Task: estimate the LC-ωPBE-D3(BJ)/SMD//B3LYP-D4 with no outer waters result for the [SnF3(OH)2(H2O)]⁻(aq) → [SnF3(OH)2]⁻(aq) step (octahedral → TBP, both in the singlet state) (balanced by liquid water) (remark: not checked against measurements).
Answer: standard free energy change ΔG° at 25 °C 9.2 kJ mol⁻¹

Task: estimate the DD-PBE0 result for O interstitial in amorphous InGaZnO4 (at a site where it rests at charge 0 as a peroxide ion, with O bonded to Ga at 1.95 Å, Ga at 2.16 Å, and O bonded to Zn at 1.99 Å, Ga at 2.03 Å, Fermi level at the conduction band minimum, against ½O2) (remark: a learned potential made the glass; not checked against measurements, and a related check on crystals missed; one site in one model).
Answer: energy of formation for charge state 0 0.43 eV